First-principles data

Ac₇Ca₁₄I₂₈NP₆ in No. 1 by r2SCAN → energy of formation -1.77 eV/atom
NiPt₃Si₄ in No. 6 by r2SCAN → volume 14.3 Å³/atom